Q: What does B2GP-PLYP-D3(BJ)//ωB97X-D3(BJ) give for the loss of CO from RuF2(CO)2 to give RuF2(CO) in the gas phase (remark: not checked against measurements; a ground state's spin is unsure)?
A: The bond dissociation energy at 0 K is 1.49 eV.

Task: estimate the HSE06 on r2SCAN+rVV10 geometries result for polar o-phase HfO2 with Zr replacing 50% of the cations plane by plane, in adjacent cation planes normal to its a axis (relaxed lattice, Hf16Zr16O64 simulation cell).
Answer: calculated bandgap (counting any defect levels) 5.7 eV

Q: What does RPBE//rev-vdW-DF2 give for the reaction Al(CH3)ClI* → Al(CH3)Cl* + I* on Al/Sc-terminated Al3Sc(111)?
A: The intrinsic activation energy of the surface step, from the adsorbed reactant is 0.09 eV and the Ea,app (from the gas-phase reactant) is -0.99 eV.

Task: estimate the harmonic transition-state theory on rev-vdW-DF2 result for the reaction Ni(Me-amd)* → Ni(CH3NC(CH3)NCH2)* + H* on Ni/Si-terminated NiSi(111) (Me-amd: N,N'-dimethylacetamidinate) (remark: this method missed its lab check on barriers; the barrier may be too low, as DFT didn't follow the whole path).
Answer: log10 of the rate constant of the forward reaction in s⁻¹ at 200 °C 0.0, log10 of the rate constant of the forward reaction in s⁻¹ at 300 °C 2.3, log10 of the rate constant of the forward reaction in s⁻¹ at 400 °C 3.9 and log10 of the reverse rate coefficient in s⁻¹ per surface site at 300 °C, for unit coverages of the reacting species -1.4

Q: What does harmonic transition-state theory on r2SCAN+rVV10//rev-vdW-DF2 give for CHCHCHCHC* → CHCHCHCH* + C* on Si-terminated TiSi2(111) in the C54 structure (remark: the same calculation in rev-vdW-DF2 missed its lab check on barriers; the surface itself rearranges)?
A: The log10 of the rate constant of the forward reaction in s⁻¹ at 200 °C is 2.4, the log10 of the rate constant of the forward reaction in s⁻¹ at 300 °C is 4.2, the log10 of the rate constant of the forward reaction in s⁻¹ at 400 °C is 5.4 and the log10 of the reverse rate coefficient in s⁻¹ per surface site at 300 °C, for unit coverages of the reacting species is 5.9.

Task: estimate the ωB97M-V//ωB97X-D3(BJ) result for gaseous NiOCl⁺ (rearranged, cation of: chlorooxonickel) (remark: spin-contaminated; lacks the spin-orbit correction).
Answer: ground-state multiplicity 1

Task: estimate the r2SCAN ΔSCF on r2SCAN+rVV10 geometries result for an N atom (bonded to 2 H and 2 C) of intact adsorbed HNMe2 on O-terminated TiN(111) (1 ML of O on the sites of the next N layer, with H on one third of the O atoms) (coverage = 1.08/nm2) (remark: its lab check passed, but had no case like this; an idealized termination; at best metastable, as a reacted form is lower).
Answer: N 1s XPS shift due to initial-state effects, measured from the substrate's own peak 2.08 eV

Task: estimate the ωB97X-D3(BJ) result for gaseous NiFCl (name: chlorofluoronickel).
Answer: zero-point energy correction 0.081 eV